Calculated properties

At the r2SCAN+rVV10 level, the (210) surface of Zr4Zn2N [Fd-3m] shows a surface energy of 2.30 J/m².
According to r²SCAN, the (101) face of chalcopyrite ZnSiAs₂ [I4̄2d] has a surface energy of 0.85 J/m².
At the r²SCAN level, the (110) face of NbTaCu₆S₈ [P4̄m2] (remark: may be polar) shows a surface energy of 0.67 J/m².
At the r²SCAN level, the (0001) surface of PrZnGe [P63/mmc] shows a surface energy of 1.39 J/m².
According to r²SCAN, the (111) surface of CeB4 [P4/mbm] has a surface energy of 2.13 J/m².
At the r²SCAN level, the (301) face of Zn₄Pt₂Pr [P4₂/mnm] shows a surface energy of 1.28 J/m².
According to PBEsol, the (110) face of Cu₅Y₁₂Sb [Immm] has a surface energy of 1.07 J/m².
According to r²SCAN, the (112) surface of MnAu [P4/mmm] has a surface energy of 1.33 J/m².
At the r2SCAN+U level, the (201̄) face of WAlO₄ [C2/m] shows a surface energy of 0.98 J/m².
At the r²SCAN level, the (112) face of TiHfAs [I4/mmm] shows a surface energy of 1.75 J/m².
According to r2SCAN+rVV10, the (112̄0) face of BiHgSb [P3m1] (remark: perhaps lowered by a distortion) has a surface energy of 0.49 J/m².
At the r²SCAN level, the (121) face of W₂K₃N₅ [I4₁] (remark: may be polar) shows a surface energy of 0.85 J/m².